ZrTa2Si6 [C222], (0 0 1)-oriented surface, 13.4 Å film | r²SCAN | DOS near E_F (about ±0.2 eV): 0.382 states/eV per atom
Au2InGa2 [P63/mmc] | r²SCAN | DOS near E_F (about ±0.2 eV): 0.324 states/eV per atom
IrNiGaBi [Pmn21], (100) surface, 3.9 Å film | r²SCAN | DOS near E_F (about ±0.2 eV): 0.544 states/eV per atom
delafossite PdCoO2, (10-10)-oriented surface, 4.1 Å film | PW91 | DOS near E_F (about ±0.2 eV): 0.992 states/eV per atom